DFT results

Ti-Ni-Pt-Ga compound TiNiPtGa in I-4m2, tetragonal / DFT (r2SCAN) / bare plasma frequency ω_pl 1.78 eV / root-mean-square Fermi velocity 3.40 ×10⁵ m/s / interconnect figure of merit ρλ 56.4 ×10⁻¹⁶ Ω m² / ħω_p,min 1.43 eV / ω_p,max 2.32 eV / ρλ product along the best axis 36.1 ×10⁻¹⁶ Ω m²
hafnium zirconium selenide Hf2ZrSe in Cmcm, orthorhombic / DFT (r2SCAN) / bare plasma frequency ω_pl 2.93 eV / root-mean-square Fermi velocity 3.75 ×10⁵ m/s / interconnect figure of merit ρλ 22.6 ×10⁻¹⁶ Ω m² / ħω_p,min 2.58 eV / ω_p,max 3.26 eV / ρλ product along the best axis 18.3 ×10⁻¹⁶ Ω m²
Ti-Ta-W compound Ti2TaW6 in C2/m, monoclinic / DFT (r2SCAN) / bare plasma frequency ω_pl 4.60 eV / root-mean-square Fermi velocity 3.93 ×10⁵ m/s / interconnect figure of merit ρλ 10.0 ×10⁻¹⁶ Ω m² / ħω_p,min 4.27 eV / ω_p,max 5.02 eV / ρλ product along the best axis 8.45 ×10⁻¹⁶ Ω m²
Zr-Pd-Zn compound Zr12PdZn3 in P4/mmm, tetragonal / DFT (r2SCAN) / bare plasma frequency ω_pl 2.81 eV / root-mean-square Fermi velocity 2.65 ×10⁵ m/s / interconnect figure of merit ρλ 18.0 ×10⁻¹⁶ Ω m² / ħω_p,min 2.31 eV / ω_p,max 3.03 eV / ρλ product along the best axis 15.6 ×10⁻¹⁶ Ω m²
Ni2CoGe in P4/mmm / DFT (r2SCAN) / bare plasma frequency ω_pl 3.13 eV / root-mean-square Fermi velocity 3.25 ×10⁵ m/s / interconnect figure of merit ρλ 17.3 ×10⁻¹⁶ Ω m² / ħω_p,min 2.33 eV / ω_p,max 4.30 eV / ρλ product along the best axis 9.38 ×10⁻¹⁶ Ω m²
Mg-Ir-Ga compound Mg2Ir2Ga in P4/mbm, tetragonal / DFT (r2SCAN) / bare plasma frequency ω_pl 4.13 eV / root-mean-square Fermi velocity 8.27 ×10⁵ m/s / interconnect figure of merit ρλ 26.0 ×10⁻¹⁶ Ω m² / ħω_p,min 2.73 eV / ω_p,max 6.02 eV / ρλ product along the best axis 12.8 ×10⁻¹⁶ Ω m²
Nb-V-Mn compound NbV4Mn5 in P4/mmm, tetragonal / DFT (r2SCAN) / bare plasma frequency ω_pl 2.46 eV / root-mean-square Fermi velocity 2.45 ×10⁵ m/s / interconnect figure of merit ρλ 25.4 ×10⁻¹⁶ Ω m² / ħω_p,min 0.58 eV / ω_p,max 2.98 eV / ρλ product along the best axis 17.4 ×10⁻¹⁶ Ω m²
V-Pd-Al compound VPd4Al in P4/mmm, tetragonal / DFT (r2SCAN) / bare plasma frequency ω_pl 4.39 eV / root-mean-square Fermi velocity 4.05 ×10⁵ m/s / interconnect figure of merit ρλ 11.8 ×10⁻¹⁶ Ω m² / ħω_p,min 3.22 eV / ω_p,max 4.87 eV / ρλ product along the best axis 9.61 ×10⁻¹⁶ Ω m²